Computed values

Crystal & System & Theory & Remark & Standard deviation over atoms of the initial-state Zn 1s shift [eV] & Lowest initial-state Zn 1s binding-energy shift (relative to their mean) [eV] & Highest initial-state Zn 1s binding-energy shift (relative to their mean) [eV] \\
\hline
amorphous Ga-Zn oxide (Ga:Zn = 5:1) & 12 Zn atoms, defect-free, quenched sample 5 & DFT (r2SCAN) & not checked against measurements; a learned potential made the glass & 0.23 & -0.39 & 0.34 \\